DFT results

0.5 µm, 1×10¹⁵ cm⁻³ doped GaAs layer by DFT-PBEsol → energy of formation from the binary constituents 0.0 meV/atom
Ti5SbTe2 in I4/mcm, (101) surface by DFT-r2SCAN → specific surface energy 0.67 J/m^2